{"formula": "zinc-blende InSb", "sg": "F-43m, No. 216", "case": "Ba_In center, growth conditions chosen to minimise the dopant's formation energy, chemical potentials of -2.48 eV (Ba) and -0.3 eV (In) referenced to the elements", "xc": "r²SCAN+rVV10 with HSE06 band edges + a hydrogenic model with r²SCAN's band mass", "remark": "an unsure finite-size correction; not converged with the cell's size; not checked against measurements", "defect formation energy at the valence band maximum (q = 0) [eV]": 2.48}
{"formula": "the reaction HCOOH* → HCOO* + H* on Mo(110) precovered with 10.7 CO per nm²", "case": "1.12 nm² cell", "xc": "r²SCAN+rVV10//rev-vdW-DF2", "remark": "the same calculation in rev-vdW-DF2 missed its lab check on clean surfaces' barriers; any barrier to entering the layer is left out", "transition-state energy relative to the gas-phase reactant [eV]": -0.14}